{"formula": "Sb4Se3", "sg": "R-3m", "case": "+2% uniaxial strain along [1-100], other dimensions held", "xc": "optPBE-vdW", "wavenumber of the lowest-lying optical phonon at the Brillouin zone centre (negative if imaginary) [cm^-1]": 21.76}
{"formula": "Heusler SnPd2Sc", "sg": "Fm-3m", "case": "+2% uniaxial deformation along [001]", "xc": "r2SCAN+SOC", "density of electronic states g(E) within roughly 0.2 eV on either side of the Fermi level [states/eV per atom]": 0.452, "mean magnitude of the group velocity on the Fermi surface [10⁵ m/s]": 5.170}
{"formula": "BaHfIrAl", "sg": "F-43m", "xc": "r2SCAN meta-GGA", "remark": "doubtful: the gap is so narrow that the bands may be inverted", "hole effective mass (harmonic mean over directions) [m_e]": 0.185}
{"formula": "PtRh2V", "sg": "P4/mmm", "xc": "OFR2", "remark": "doubtful: the average over energy may be far from the value at the Fermi level itself, and can even change the other way", "density of electronic states g(E) within roughly 0.2 eV on either side of the Fermi level [states/eV per atom]": 0.940}